Hf₃IrN (Cmcm), (023)-oriented surface | DFT-r2SCAN | surface formation energy 2.25 J m⁻²
Ti₂GaAl (P4/mmm), (211)-oriented surface | DFT-r2SCAN | surface formation energy 1.93 J m⁻²
Ba₃YMg₄ (P4/mmm), (112)-oriented surface | DFT-r2SCAN | surface formation energy 0.56 J m⁻²
Ag2CuPTe4 (I-4), (101) surface | r2SCAN+rVV10 | surface formation energy 0.39 J m⁻²